DFT results

r2SCAN run on ZrS2 (zirconium sulfide) (Pca21, orthorhombic) finished: average volume per atom = 20.2 Å³/atom
r2SCAN run on HfSnO4 (hafnium tin oxide) (Pmma, orthorhombic), N_O center (next to 1 Hf and 1 Sn), with 6.25% nitrogen finished: net spin magnetisation per cell = 1 Bohr magnetons, largest local magnetic moment (spin contribution) = 0.676 Bohr magnetons
PBEsol run on LiScTe4 (lithium scandium telluride) (P21/c, monoclinic), (001) slab, 13.9 Å thick film finished: E_vac − E_VBM = 4.92 eV
GFN1-xTB (tight binding) run on NbSSe (P-6m2, hexagonal), neutral V_Se center, cell size N_atoms = 24 finished: density of states within about 0.4 eV of the Fermi energy = 0.980 states/eV per atom